First-principles data

Fe adatom on Rh(111) by r2SCAN+rVV10 (remark: this method missed its lab check on barriers; the slab's magnetism may be an artefact) => minimum activation energy for surface diffusion by hopping 0.194 eV
neutral-water cleavage of the Si-Si bond in SiH3-SiH3, a cluster model for silicon, in the aqueous phase, 1 extra explicit H2O, pure water with no added etchant, direct, adduct-free by ωB97M-V/C-PCM//B3LYP-D4 (remark: this method missed its lab check) => activation free energy at 25 °C (largest rise from the reactants or any earlier minimum) 157.3 kJ/mol, log10(k_Eyring/s⁻¹) per bond at 25 °C in pure water -14.8
missing O atom near the interface of noncrystalline Al2O3 with the β-Ga2O3(-201) surface, distance into β-Ga2O3 from interface 1: 3.3 Å by HISS (remark: one site in one model; the same calculation in HSE06 missed its lab check) => (+2/0) charge transition level above the VBM of β-Ga2O3 3.76 eV
V_O defect in the interface region of a-ZrO2 on a-Al2O3, distance to interface 1 = 0.6 Å, in a-ZrO2, Zr coordination number 3 by TASK (remark: one site in one model; shallow levels aren't counted; a lower structure may be missing) => q(EF = E_VBM), a-ZrO2 2 e, thermodynamically stable charge state for EF at the a-ZrO2 CBM 0.00 e
vacant O site near the junction of Al2O3 with the (001) surface of Si, 6.7 Å into the amorphous Al2O3 from interface 2, the lower (001) face of Si against Al2O3, at a site bonded to 3 Al, Fermi level at the VBM of Si, against O2 molecules by HISS (remark: one site in one model; a lower structure may be missing; not checked against measurements) => E_f (q = +2) 4.55 eV
InGaZnO4 (amorphous, 6.9 surface OH per nm²), Mo atom (in a molecule with no bond to the surface; bonded to 6 C) of intact adsorbed Mo(CO)6, adsorption density 0.86 nm⁻² by HSE06 ΔSCF on r2SCAN+rVV10 geometries (remark: its lab check passed, but had no case like this; one small patch, and a learned potential made the glass; the surface is metastable, as it has a lower form; its calibration, in a metal, may not carry over; less sure for a transition metal in a compound) => Mo 3d5/2 binding energy (referenced to the vacuum level of the adsorbate-free surface, calibrated to one measured line) 233.72 eV
hexagonal Co in P63/mmc, No. 194, strained along the (11-20) plane normal, no lateral cell relaxation by PBEsol (remark: past the first instability in PBEsol) => dilatation at 48% applied strain in tension 48.0 %, dilatation at 49.5% applied strain in tension 49.5 %, dilatation at 50.2% applied strain in tension 50.2 %, dilatation at 51% applied strain in tension 51.0 %, dilatation at 54% applied strain in tension 54.0 %, dilatation at 57% applied strain in tension 57.0 %
4H-SiC, scandium–arsenic defect pair (Sc_Si–As_Si), 4H polytype, charge 0, on the Si site with 4 C at 1.89 to 1.90 Å and the Si site with 4 C at 1.88 to 1.89 Å, atom: As with 4 C at 1.88 to 1.94 Å, part of the defect by r²SCAN => ground-state q_Bader(As) 1.30 e